crystal & symmetry & theory & closest U–Ru contact distance [Å] & closest Ru–Sn contact distance [Å] \\
\hline
U2Ru2Sn & P4/mbm & r2SCAN & 2.72 & 2.90 \\